Calculated properties

formula & method & remark & segregation energy relative to the same defect in bulk RuAl (negative = favourable) [eV] \\
\hline
substitutional Mg–V_Ru pair diffusion along the Σ3 (112)[1-10] symmetric tilt grain boundary in CsCl-type RuAl & RPBE & not checked against measurements & -0.91 \\